First-principles data

1. (001)-oriented BaTiO3/BaSnO3 perovskite superlattice, 2 and 2 cation planes in turn, stress-free, space group Amm2, pseudocubic axes a ≤ b: PBEsol on r2SCAN+rVV10 geometries (remark: not checked against measurements) a-axis Born effective charge averaged over the Ba atoms 2.80 e, average Born effective charge of Ba along the b axis 2.80 e, mean cc component of the Born effective charge tensor of Ba 2.75 e, a-axis Born effective charge averaged over the Ti atoms 5.49 e, average Born effective charge of Ti along the b axis 5.49 e, mean cc component of the Born effective charge tensor of Ti 5.87 e